Crystal & Space group & Functional & v$_{t}$ (polycrystal) [km s⁻¹] & Debye temperature from elastic constants [K] \\
\hline
Cd$_{4}$SiGe$_{3}$P$_{4}$As$_{4}$ & P1 & SevenNet-l3i5 (machine-learned potential) & 2.139 & 246.4 \\
Ba$_{2}$Ir$_{2}$AlIn$_{7}$ & P2/m & PET-OMat-S (machine-learned potential) & 1.876 & 211.0 \\